Calculated properties

LAK + Landauer transport gives Mg in fcc Cu (at the Σ3 (112)[1-10] STGB) (substituted for Cu, areal solute concentration 1.6 atoms/nm²) (remark: the same calculation in r2SCAN missed its lab check on pure metals' clean boundaries; may not be converged) an excess specific resistance relative to the clean boundary of 0.030 fΩ m², a resistance-area product of 0.139 fΩ m², an average reflection probability R of 13.5 % and an area-normalized Landauer conductance of 0.9718 ×10¹⁵ S/m².
r2SCAN + Landauer transport gives Si at the Σ19 (116)[1-10] symmetric tilt grain boundary in bcc Mo (substituting for Mo, 3.27 solute atoms per nm²) (remark: this method missed its lab check on pure metals' clean boundaries; may not be converged; the boundary changed form in its last relaxation) an excess specific resistance relative to the clean boundary of 0.129 fΩ m², a resistance-area product of 0.980 fΩ m², an average reflection probability R of 54.8 % and an area-normalized Landauer conductance of 0.5594 ×10¹⁵ S/m².
PBEsol + Landauer transport gives interstitial C at the asymmetric 22° grain boundary (10 -9 -1 7)/(5 -11 6 7) in hcp Ru (site ranked 74 of 101 from the most stable by a learned potential, 0.84 solute atoms per nm²) (remark: the same calculation in r2SCAN missed its lab check on pure metals' clean boundaries) an excess specific resistance relative to the clean boundary of 0.015 fΩ m², a resistance-area product of 0.683 fΩ m², an average probability that an electron coming from the (10 -9 -1 7) grain is reflected of 51.3 %, an average probability that an electron coming from the (5 -11 6 7) grain is reflected of 52.5 % and an area-normalized Landauer conductance of 0.7601 ×10¹⁵ S/m².